Calculated properties

monoclinic WTiSn2Te8 (C2/m) by r2SCAN-L -> density of states within about 0.4 eV of the Fermi level 0.629 states/eV per atom